DFT results

bixbyite scandium sesquioxide, Mg atom occupying a Sc lattice site ($\mathrm{Mg_{Sc}}$), on the Sc site with 6 O neighbours at a mean 2.12 Å, net spin 2 μB at charge +1 and 1 μB at charge 0 by DD-r2SCAN (remark: the same atoms are lower as another defect; from an extrapolated curve; such values missed their lab check) => relaxation energy (charge +1, from the geometry of charge 0) 1.21 eV, Huang Rhys factor (charge +1, from the geometry of charge 0) 25
adsorbate-free Cu (111) facet, C atom (bonded to 2 H, N and C; one of 4 alike) of intact adsorbed SiH2(NEt2)2, coverage 0.67 per nm² by r2SCAN on r2SCAN+rVV10 geometries => Bader charge of C (ground state) 0.38 e, Bader charge of C (with the core hole, counting its charge) -0.74 e, adsorbate's gain of Bader electrons with the core hole (which overstates the charge transfer) 0.47, range of the initial-state C 1s shifts over the like atoms (highest less lowest) 0.30 eV
amorphous indium-gallium oxide (1:1 In:Ga), 12 O atoms (those within 4 Å of the defect) at an O vacancy (charge 0; the missing O was bonded to 3 In and 1 Ga; nearest metals In at 1.7 Å, Ga at 1.8 Å, In at 2.2 Å, In at 2.6 Å and Ga at 3.0 Å) by r2SCAN meta-GGA (remark: not checked against measurements; a learned potential made the glass) => mean initial-state O 1s binding-energy shift (relative to the same atoms without the defect) 0.05 eV
N replacing one Si atom near the interface of the Si$_{4}$O$_{5}$N$_{2}$/Si(001) stack after H addition, 3.9 Å into the Si from interface 1 by HISS (remark: one site in one model; not checked against measurements) => passivation reaction energy (negative if exothermic) exchanging atoms with H2 molecules (Fermi level at mid-gap of Si) -1.01 eV
isolated W adatom on 2 ML of pseudomorphic Pt on Ir(111) by r2SCAN+rVV10 (remark: this method missed its lab check on metal adatoms; the added element's arrangement is assumed) => adsorption energy from the free atom (negative if bound) -5.320 eV
single N atom adsorbed on Ta(100) by GGA-PBEsol (remark: the same calculation in r2SCAN+rVV10 missed its lab check on barriers) => hopping diffusion barrier in the easiest direction 1.584 eV
theta-aluminum(III) oxide in C2/m, vacancy-Hf pair ($\mathrm{V_{Al}}$–$\mathrm{Hf_{Al}}$), charge 0, spin 1, on the Al site with 4 O at a mean 1.77 Å and the Al site with 4 O at a mean 1.77 Å, about Cs symmetry, nucleus: Al with 4 O at 1.75 to 1.79 Å, 3.17 Å from the atom with the most spin, mean of 2 alike by PBEsol on HSE06 geometries (remark: the ground state is unsure) => quadrupole coupling eQVzz/h of ²⁷Al 4.68 MHz, net spin on the atom (in its Voronoi cell) -0.001 electrons
regular Ge-Ge bond near the interface of GeO$_{2}$ on Ge(001) after nitridation of the GeO$_{2}$, with 2 F atoms added, 1.1 Å into the Ge from interface 2 by HISS (remark: one site in one model; one charge is only metastable; includes a wider rearrangement of the stack; the same calculation in HSE06 missed its lab check) => transition level above valence band of Ge (+2/0) -0.28 eV, transition level above valence band of Ge (+1/0) -1.18 eV, transition level above valence band of Ge (0/-2) 1.35 eV
beryllium-doped ZnO, hexagonal BN-like polymorph with planarity enforced, 8.33% cation-site doping, clamped to the wurtzite phase's (0001) plane at +2% biaxial strain, one quasi-random Zn44Be4O48 cell by r2SCAN meta-GGA (remark: the same calculation in HSE06 missed its lab check) => computed band gap (counting any defect levels) 1.65 eV
cubic wolfram in Pm$\bar{3}$n, S trapped at a vacancy, the lowest of the inequivalent W sites, S next to 8 W by r2SCAN meta-GGA (remark: not checked against measurements) => binding energy of interstitial S to the vacancy (positive if they attract, without zero-point energy) 5.63 eV, binding energy of interstitial S to the vacancy (positive if they attract, with zero-point energy) 5.67 eV
SiBr$_{2}$Cl$_{2}$ on the Si-terminated ZrSi$_{2}$(021) surface (axes c < a < b) by RPBE//rev-vdW-DF2 (remark: the same calculation in rev-vdW-DF2 missed its lab check) => adsorption energy (negative if bound) 0.33 eV, formation energy (against HCl(g), SiH4(g), HBr(g) and H2(g)) -2.36 eV
Si0.5Ge0.5(100)-(2×1), with one Cl on each dimer atom, etch step (*Si)SiCl3 + *Ge-Cl → *Si-*Ge + SiCl4(g), where the two that stay were already bonded before the step (SiCl4 leaving, with a neighbour's Cl; once the site has reacted with 2 Cl2), at the Si that starts bonded to Cl at 2.05, Cl at 2.05, Cl at 2.06 and Si at 2.46 Å, whose 2.46 Å bond breaks, 1.22 nm² cell by HSE06-D3(BJ)//r2SCAN+rVV10 with a ωB97M-V cluster correction (remark: r2SCAN+rVV10 missed its lab check on desorption; includes a rearrangement after desorption; includes the strain of a crowded layer; may include the relief of strain in an etched pit; one random arrangement of the alloy) => desorption energy of the gaseous product -0.14 eV